ThTiO4 [I41/a], start: r²SCAN
functional: G₀W₀@r²SCAN
least direct gap by G0W0 from r2SCAN: 6.02 eV
excess of the least direct gap over the band gap by G0W0 from r2SCAN: 0.14 eV

SnCuLa [P6₃mc, No. 186]
functional: PBEsol
volume: 23.7 Å³/atom

IrBaLiH₆ [R3m, No. 160]
functional: HSE06
calculated least direct gap: 4.51 eV

PdBeAs [F-43m]
functional: r2SCAN
density: 7.37 g/cm³
energy above competing phases: 248 meV/atom
cohesive energy: 3.78 eV/atom
states at Fermi level: 0.34 per eV per atom

α-AlNaO₂, temperature: 300
functional: Boltzmann equation in PET-MAD (on a structure that the potential relaxed and DFT didn't)
free path beyond which half of the heat is carried at 300 K by the Boltzmann equation in a learned potential: 13.3 nm

KGeCl₃ [P2₁/m, No. 11]
functional: r²SCAN+rVV10
calculated band gap: 3.88 eV

NiLa₃N [Pnma, No. 62]
functional: PBEsol
density: 7.19 g/cm³
states at Fermi level: 0.78 per eV per atom

HfS₃ [P2₁/m, No. 11]
functional: r2SCAN
formation energy: -1.37 eV/atom

LiCuS [Cmcm]
functional: r²SCAN+rVV10
volume: 15.2 Å³/atom

Ta₂SbS₄ [R3m, No. 160]
functional: r2SCAN
formation energy: -1.00 eV/atom

In₃YTe₄ [Pm3̄m, No. 221]
functional: isotropic Eliashberg theory in PBEsol
superconducting temperature by isotropic Eliashberg theory: 1.0 K

Be₂BaB₂N₄ [Amm2, No. 38]
functional: r2SCAN
density: 3.08 g/cm³
cohesive energy: 5.77 eV/atom